Computed values

[r2SCAN ΔSCF on r2SCAN+rVV10 geometries] hydroxylated monoclinic HfO₂(1̄11) surface (2.3 terminal OH/nm², 2.3 bridging OH/nm²), surface Hf atom (bonded to 6 O, and to N of the adsorbate; 1.8 Å below the adsorbate-free surface's top heavy atom) beside intact adsorbed SiH3(NEt2), θ = 0.76 nm⁻² (remark: its lab check passed, but had no case like this; less sure for a transition metal in a compound): core-level Hf 4f7/2 binding-energy shift (relative to the substrate's own line) = 0.09 eV, initial-state part of the Hf 4f7/2 shift (relative to the substrate's own line) = 0.08 eV, final-state (screening) part of the Hf 4f7/2 shift (relative to the substrate's own line) = 0.01 eV